Calculated properties

HfAu5 (#12), (100)-oriented surface, 8.8 Å thick film by HSE12s => density of electronic states g(E) within roughly 0.2 eV on either side of the Fermi level 0.364 states/eV per atom
Au2PdSn (I-4m2), (100) surface, 4.1 Å film by DFT-PBEsol (remark: doubtful) => density of electronic states g(E) within roughly 0.2 eV on either side of the Fermi level 0.391 states/eV per atom